DFT results

tetragonal TiZrSr$_2$O$_6$ (P4/mmm, No. 123) by AM05 (remark: doubtful) → harmonic mean of the directional hole effective masses 1.379 mₑ
boron arsenide, freestanding sheet by WC → conduction band minimum below the vacuum level 4.13 eV
rhombohedral AlInO$_3$ (R32, No. 155) by LDA → theoretical minimum direct band gap 2.826 eV
cubic Sn$_3$Y by WC (remark: doubtful) → density of states within about 0.2 eV of the Fermi energy 0.484 states/eV per atom